At the r²SCAN+D3(BJ)-ATM level, a neutral Hf interstitial in Hf4GeC2S [P-6m2] (32-atom cell) shows an average DOS within approximately ±0.4 eV of the Fermi level of 0.331 states/eV per atom.

At the r²SCAN+D3(BJ) level, Ir substituting for Ru in Sr2CaRuO6 [P21/c] (1 in 4) shows an average DOS within approximately ±0.4 eV of the Fermi level of 0.298 states/eV per atom, a spin polarization around the Fermi energy of 97.32 %, a total spin magnetic moment of the cell of 9 μ_B and a largest local magnetic moment (spin contribution) of 1.279 μ_B.

According to HSE06, the P(C) defect (site 1 of 2) in GeSiC [Cm] (1 out of 12) has an average DOS within approximately ±0.4 eV of the Fermi level of 0.103 states/eV per atom.

At the PBEsol level, the Zn(Al) defect (site 1 of 3) in AgAl [P3m1] (doped with 3.7% zinc) shows an average DOS within approximately ±0.4 eV of the Fermi level of 0.298 states/eV per atom.

At the HSE06 level, the Ag(Ni) defect in Ti₂Ni [Fd3̄m] (1 out of 8) shows an average DOS within approximately ±0.4 eV of the Fermi level of 0.624 states/eV per atom.

At the OFR2 level, Y₅TeSe₅ [C2/m] shows an average DOS within approximately ±0.4 eV of the Fermi level of 0.360 states/eV per atom.

According to HSE06, MgNbPd₆ [P4/mmm] has an average DOS within approximately ±0.4 eV of the Fermi level of 0.267 states/eV per atom.

According to BEEF-vdW, TaNbGe [Pnma] has an average DOS within approximately ±0.4 eV of the Fermi level of 0.406 states/eV per atom.

At the r²SCAN+rVV10 level, the Vac(Ni)⁰ defect (site 2 of 4) in Ca₃LaNi₈ [R3m] (36-atom host supercell) shows an average DOS within approximately ±0.4 eV of the Fermi level of 0.746 states/eV per atom.

According to PBEsol, the Ru(Pt)⁰ defect in Ru₃Pt₂ [I4/mmm] (25-atom host supercell) has an average DOS within approximately ±0.4 eV of the Fermi level of 1.027 states/eV per atom.

According to optPBE-vdW, ZrMoHfTaC₂N₂ [C2/m] has an average DOS within approximately ±0.4 eV of the Fermi level of 0.339 states/eV per atom.

At the HSE06 level, the Vac(Al)⁰ defect (8-fold site) in Ru₂CuAl₃ [P4/nmm] (24-atom host supercell) shows an average DOS within approximately ±0.4 eV of the Fermi level of 0.254 states/eV per atom.

At the rev-vdW-DF2 level, Ni7GeSb2P2 [I4/mmm] shows an average DOS within approximately ±0.4 eV of the Fermi level of 0.443 states/eV per atom.

According to r2SCAN, the Ga(In) defect in CrPd₆In [Pmmm] (1 out of 4) has an average DOS within approximately ±0.4 eV of the Fermi level of 0.850 states/eV per atom, a total spin magnetic moment of the cell of 0.001 μ_B and a largest local magnetic moment (spin contribution) of 3.387 μ_B.

At the r²SCAN+SOC level, Sc₈Se₃S₄ [C2/m] shows an average DOS within approximately ±0.4 eV of the Fermi level of 0.514 states/eV per atom.

At the BEEF-vdW level, Co2FeNi [Pmm2] shows an average DOS within approximately ±0.4 eV of the Fermi level of 1.059 states/eV per atom, a spin polarization around the Fermi energy of -64.95 % and a largest local magnetic moment (spin contribution) of 2.570 μ_B.